ScMgRbBr6 (P-31c)
functional: r2SCAN+rVV10
distance between the nearest scandium and bromine atoms: 2.65 Å
distance between the nearest magnesium and bromine atoms: 2.67 Å
distance between the nearest rubidium and bromine atoms: 3.37 Å

Mo2W2Nb3 (R-3m)
functional: r2SCAN
hyperbolic bandwidth: 0.00 eV
mean imaginary part of the interband dielectric function from 800 to 2500 nm: 37

Sc2MgGaC (P4/mmm)
functional: r2SCAN
color coordinate L*: 70
CIELAB a* (+ red, − green): 6
b* (CIELAB color): -2
C*_ab: 6

BiRu2Sc (Fm-3m), Mössbauer hyperfine parameters of 99Ru
functional: r2SCAN
δ(Ru) relative to metallic Ru: -0.74 mm/s
quadrupolar coupling constant at the Ru nucleus: 0.00 mm/s